First-principles data

Compound	Case	Theory	Remark	Defect-induced increase in the s-electron population of the atom's sphere
a-InGaZnO (In:Ga:Zn = 3:2:1)	Zn atom (with a share of the trapped electrons; neighbours O at 1.96, 2.06 and 2.16 Å; nearest metal Ga at 2.33 Å; 1.83 Å from the defect) at an O vacancy holding one H (charge -1; as H on metal; the missing O was bonded to 1 In, 1 Ga and 2 Zn; nearest metals Ga at 1.8 Å, Zn at 1.8 Å, In at 2.4 Å, Zn at 2.4 Å and Ga at 2.6 Å)	r2SCAN meta-GGA	a learned potential made the glass; it may ionize in a larger cell; metals trap two of the electrons, and in HSE06 such forms are almost never as stable as charge +1	0.08
amorphous oxide of Ga and Zn in the atomic ratio 1:1	Zn atom (with a share of the trapped electrons; neighbours O at 1.95, 2.09 and 2.14 Å; H at 2.18 Å; nearest metal Ga at 2.47 Å; 2.08 Å from the defect) at an O vacancy holding one H (charge -1; as H on metal; the missing O was bonded to 2 Ga and 1 Zn; nearest metals Ga at 1.9 Å, Zn at 2.1 Å, Ga at 2.6 Å, Zn at 3.0 Å and Zn at 3.1 Å)	r2SCAN meta-GGA	a learned potential made the glass; metals trap two of the electrons	0.06
amorphous In-Ga-Zn oxide (In:Ga:Zn = 1:2:1)	In atom (with a share of the trapped electrons; neighbours O at 2.11, 2.25, 2.40 and 2.42 Å; nearest metal Ga at 2.63 Å; 1.39 Å from the defect) at an O vacancy with one H 3.9 Å away (charge -1; as H on metal; the missing O was bonded to 1 In and 2 Ga; the metals nearest to the vacant site are In at 1.4 Å, Ga at 1.7 Å, Zn at 2.2 Å, Ga at 2.8 Å and Zn at 3.6 Å)	r2SCAN meta-GGA	a learned potential made the glass; metals trap two of the electrons, and in HSE06 such forms are almost never as stable as charge +1	0.21
amorphous oxide of In and Zn in the atomic ratio 1:5	Zn atom (with a share of the trapped electrons; neighbours O at 1.96, 2.02 and 2.04 Å; nearest metal In at 2.55 Å; 2.52 Å from the defect) at an O vacancy holding one H (charge -1; as H on metal; the missing O was bonded to 4 Zn; nearest metals Zn at 1.9 Å, Zn at 1.9 Å, Zn at 2.0 Å, Zn at 2.5 Å and In at 3.0 Å)	r2SCAN meta-GGA	a learned potential made the glass; it may ionize in a larger cell; metals trap two of the electrons, and in HSE06 such forms are almost never as stable as charge +1	0.08